Computed values

compound & space group & functional & energy of formation [eV per atom] \\
\hline
Ba$_2$CuZn & P4/mmm & PET-MAD-S 1.6 (machine-learned potential) & -0.05 \\